First-principles data

B3 CaTe, spin-unpolarized by r2SCAN+rVV10 => energy of formation -1.6 eV/atom; vs observed: CaTe (B1, Fm-3m): formation enthalpy = -263.6 kJ/mol (298.15 K)
Gd8Si4O19 (P1, triclinic) by r²SCAN => energy of formation -3.5 eV/atom
AgCuScInO4 (P3m1), no spin by HSE06 => energy of formation -1.8 eV/atom
Ti6GaC5Sb (P-3m1, trigonal) by r²SCAN => energy of formation -0.9 eV/atom
Ta2NbC3 (Cmcm, orthorhombic) by r²SCAN => energy of formation -0.7 eV/atom
Mo3O8 (P2_1/m, monoclinic) by r2SCAN+U => energy of formation -1.9 eV/atom
Mg2TaN3 (Cmcm, orthorhombic) by r²SCAN => energy of formation -1.3 eV/atom
SrLaBiTe (P4/mmm, tetragonal) by r2SCAN+rVV10 => energy of formation -1.6 eV/atom
K2PtC2 (P-3m1, trigonal) by r²SCAN => energy of formation -0.2 eV/atom
Fe4Ni15Ge (Cm, monoclinic) by r²SCAN => energy of formation -0.1 eV/atom
Ni9O10 (P-1, triclinic) by r2SCAN+U => energy of formation -1.1 eV/atom
Be5O4Te (C222_1, orthorhombic) by r²SCAN => energy of formation -2.2 eV/atom
Cd2Be3Se4S (Cmc21) by r2SCAN+rVV10 => energy of formation -0.9 eV/atom
Cs6RhPd23Te12 (Cm, monoclinic) by r²SCAN => energy of formation -0.5 eV/atom
Na2Ra2BaHgAs2S2 (P-3m1, trigonal) by r²SCAN => energy of formation -1.3 eV/atom
PbSn3O8 (P2, monoclinic) by r²SCAN => energy of formation -1.6 eV/atom
FeCo4Ni5 (Cmmm, orthorhombic) by r²SCAN => energy of formation 0.0 eV/atom
Ti20S21 (Pmm2, orthorhombic) by r2SCAN+D3 => energy of formation -1.7 eV/atom
Zn2SnS4 (I-4, tetragonal) by HSE06 => energy of formation -0.7 eV/atom
ZnAl6GeP8 (Pmn2_1, orthorhombic) by r²SCAN => energy of formation -0.6 eV/atom
Ca2Pd7Al (P4/mmm) by r²SCAN => energy of formation -0.7 eV/atom
W3TeS5 (Pnma) by r²SCAN => energy of formation -0.8 eV/atom
Ti2FeZn2 (I4/mmm, tetragonal) by r²SCAN => energy of formation -0.2 eV/atom
FeRh2Zn (P4/mmm, tetragonal) by r²SCAN => energy of formation -0.4 eV/atom
thiospinel FeRh2S4 by r2SCAN+rVV10 => energy of formation -0.6 eV/atom
Pd3Si (Pnma) by PBEsol => energy of formation -0.7 eV/atom; vs observed: formation enthalpy = -253 kJ/mol (298 K)
Cu23ZnThAs7S32 (Cm) by r2SCANh => energy of formation -0.4 eV/atom
Ag2In2TiTe4 (P42/mcm) by r2SCAN+rVV10 => energy of formation -0.3 eV/atom
Au4AlS4 (I-42m, tetragonal) by r²SCAN => energy of formation -0.4 eV/atom
Lu2MoO6 (C2/c, monoclinic) by r²SCAN => energy of formation -3.2 eV/atom
Zr16Co4As17 (P-3m1, trigonal) by r²SCAN => energy of formation -1.1 eV/atom
Hf2TaSe6 (P-31m, trigonal) by r2SCAN+D4 => energy of formation -1.3 eV/atom